crystal; symmetry; case; functional; result
monoclinic Ga2O3; -; In-for-Ga substitution adjacent to a vacant Ga site, spin-1/2 complex with charge -2 and roughly Cs symmetry, on one Ga site with 4 bonds to O averaging 1.84 Å and another with 6 averaging 2.00 Å; r2SCAN on HSE06 geometries; "total gallium spin population -0.02 electrons; total indium spin population 0.00 electrons; total oxygen spin population 1.02 electrons"
wurtzite GaN; P63mc; Mg on Ga's site next to Mn on Ga's site, charge +1, spin 1, about Cs symmetry; DD-PBE0 on HSE06 geometries; "total gallium spin population 0.10 electrons; total magnesium spin population 0.01 electrons; total manganese spin population 2.06 electrons; total nitrogen spin population -0.17 electrons"
cubic GaP; -; P-on-Ga antisite defect, -1 charge state, S = 1/2, near-C3v symmetry; HSE06; "total gallium spin population 0.14 electrons; total phosphorus spin population 0.86 electrons"